| crystal | symmetry | system | functional | computed energy band gap [eV] |
|---|---|---|---|---|
| SnPbTi2O6 | Amm2, no. 38 | - | GGA-PBEsol | 1.49 |
| In2Ga5As5Sb2 | R3m, no. 160 | under 1 GPa pressure | r²SCAN | 0.00 |
| Mo2S2SeTe | P3m1 | -3% biaxial strain in the (0001) plane | GW (G₀W₀@PBE) | 1.14 |
| Ta3Co7MoAl | P3m1 | - | HSE06 | 0.00 |
| Zr2NiSi | Pmmn | - | r²SCAN | 0.00 |
| In3Ag2Co2Sb3 | P3m1, no. 156 | -2.4% uniaxial deformation along [1-100] | rVV10 | 0.00 |
| Co4PtPdNi2 | Cmmm, no. 65 | under 10 GPa pressure | PBEsol+DMFT | 0.00 |
| Al2B5N4P3 | Imm2 | - | GGA-PBEsol | 0.00 |